DFT results

α-cristobalite SiO2(101) with 4.9 single silanols per nm², band of the Si-O stretch of OH bonded to Si (mixed with the motion of the slab's own bonds; the lower in wavenumber of 2 such; 2 modes per cell) at the reacting site after the step O-H* + SiMe3(NEt2) → O-SiMe2(NEt2)* + CH4, 1.6 nm² cell | r2SCAN+rVV10 (remark: such values missed their lab check in r2SCAN+rVV10; the product may have lower forms) | harmonic wavenumber (intensity-weighted mean) 909 cm-1 | harmonic wavenumber with D in place of H 865 cm-1